At the HSE06 on r2SCAN geometries level, an In atom (bonded to 5 O and 1 H; to 6 O without the defect; 2.11 Å from the defect) at an O vacancy holding one H (charge +1; as H on metal; the missing O was bonded to 2 In and 1 Ga; nearest metals In at 2.0 Å, In at 2.1 Å, Ga at 2.8 Å, In at 3.1 Å and Ga at 3.2 Å) in amorphous oxide of In and Ga in the atomic ratio 2:1 (remark: such values missed their lab check, which had only other elements; a learned potential made the glass; includes a lasting rearrangement of the glass) shows a C_Q(¹¹⁵In) of 217 MHz. According to HSE06 ΔSCF, an O atom (bonded to 2 Ge at 1.75 Å with an angle of 120°; 5.1 Å into the amorphous GeO2 from the interface) in a stack of Ge(110)–GeO$_{2}$ interface (remark: atoms' shifts narrowly missed their lab check; one small model of the interface) has an O 1s XPS peak shift towards higher binding energy from the average position inside the amorphous GeO$_{2}$ of -0.09 eV. At the rev-vdW-DF2 level, an antiparallel bilayer of SnSe2 on GaSe midway between AbbA BaC and AbbA CbA stacking (sites lettered from the bottom, anions in capitals, strained to a common lattice) (remark: not checked against measurements) shows an electrostatic potential of the top vacuum region relative to the bottom one of -95.8 mV. At the r2SCAN-D4//ωB97X-D3(BJ) level, the gas-phase reaction Si(CH3)3(OCH3) + Si(OH)2(OSiH3)2 → Si(CH3)3(OSi(OH)(OSiH3)2) + CH3OH (second reactant: a molecular model of a geminal silanol; surface modeled: silica) (remark: not checked against measurements) shows an activation enthalpy at 298 K relative to the separated reactants on the singlet surface of 87.8 kJ/mol. According to ωB97X-D3(BJ), the gas-phase protolysis Al(N(CH3)2)3 + HI → Al(N(CH3)2)2I + HN(CH3)2 has a length of the reacting Al–N bond in the first reactant of 1.78 Å, a Mayer bond index for the Al-N bond that reacts in the first reactant of 1.11, a Hirshfeld charge of Al in the first reactant of 0.58 e, a R_H–I (reacting bond in reactant 2) of 1.61 Å and a Mayer bond order of the reacting H-I bond in the second reactant of 0.99. At the CCSD(T)//ωB97X-D3(BJ) level, gas-phase dissociative attachment (e + Si(OH)$_{3}$ → OH⁻ + Si(OH)$_{2}$) (remark: not checked against measurements) shows a thermodynamic threshold energy at 0 K of 1.61 eV. At the transition-state theory on optB88-vdW//r2SCAN+rVV10 level, the reaction AlMe2(OiPr) → AlMe(OiPr)* + Me* (AlMe2(OiPr) = isopropoxodimethylaluminium) at a full inhibitor layer of (dimethylamino)trimethylsilane (bound by SiMe3(NMe2) → SiC5H14N* + ½ H2; 1.9 per nm²), less one molecule per cell, on clean (0001) facet of Ru (surface cell area 1.57 nm², p = 10 Pa) (remark: not checked against measurements; an unconfirmed saddle; with estimated vibrations) shows a log10 of the net rate per site in s⁻¹ at 150 °C, ignoring competing reactions of 4.3, a log10 of the net rate per site in s⁻¹ at 250 °C, ignoring competing reactions of 3.9 and a log10 of the net rate per site in s⁻¹ at 350 °C, ignoring competing reactions of 3.4. At the ωB97M-V without VV10//ωB97X-D3(BJ) level, gaseous PbH3 (name: lead trihydride) shows a μ$_{tot}$ of 0.51 D. According to transition-state theory on PBEsol with r2SCAN+rVV10's prefactor, an isolated Rh adatom at a close-packed step edge of W(110) (remark: the same calculation in r2SCAN+rVV10 missed its lab check on barriers) has an adatom jump rate per path on the terrace at 25 °C of 0.018 s⁻¹, an adatom jump rate per path on the terrace at 100 °C of 11 s⁻¹, an adatom jump rate per path on the terrace at 250 °C of 18000 s⁻¹ and an adatom jump rate per path on the terrace at 400 °C of 1e+06 s⁻¹. At the transition-state theory on r2SCAN+rVV10 level, tricarbonyl(cycloheptatriene)molybdenum adsorbed on a full inhibitor layer of bis(dimethylamino)dimethylsilane (bound by SiMe2(NMe2)2 + H* → SiC4H12N* + C2H7N; 2.1 per nm²) on amorphous SiO$_{2}$ with 4.1 OH/nm² (supercell area of 1.45 nm²) (remark: not checked against measurements; one patch of a glass that a learned potential made; the slab has a lower form; with estimated vibrations) shows an Arrhenius activation energy of molecular desorption at 250 °C of 0.73 eV, a log10 of the desorption prefactor of the molecularly adsorbed species in s⁻¹ at 250 °C of 17.9, a log10 of the first-order rate constant for molecular desorption in s⁻¹ at 150 °C of 9.2, a log10 of the first-order rate constant for molecular desorption in s⁻¹ at 250 °C of 10.9 and a log10 of the first-order rate constant for molecular desorption in s⁻¹ at 350 °C of 12.0. According to r²SCAN, C at a Σ17(530)[001] STGB of bcc Mo (Γ = 1/0.87 atoms/nm²) (remark: this method missed its lab check) has a segregation energy at the most stable site, relative to an interstitial site in bulk Mo (negative = favorable segregation) of -2.28 eV. At the r2SCAN+rVV10 level, Li+In co-substituted rocksalt ZnO (cation-site fractions: 8.33% Li, 8.33% In) (no applied stress, one SQS realization with cell contents Zn$_{40}$Li$_{4}$In$_{4}$O$_{48}$) shows an average QTAIM atomic charge of Zn of 1.33 e, an average QTAIM atomic charge of In of 1.92 e, an average QTAIM atomic charge of Li of 0.91 e and an average QTAIM atomic charge of O of -1.34 e.